Calculated properties

* C at the Σ11 (113)[1-10] symmetric tilt grain boundary in fcc Ir, interstitial, 8.16 solute atoms per nm²: r²SCAN shortest C-Ir distance 1.96 Å, Bader charge of the C solute -0.57 e, expansion normal to the boundary, relative to the clean one 0.57 Å